First-principles data

rev-vdW-DF2 predicts that the ring-opening step cyclo[CH(O)CHCHCHCH]* -> CHCHCHCHCHO* on the Ru(0001) surface (remark: this method missed its lab check) has an activation energy from the adsorbed reactant of 0.63 eV.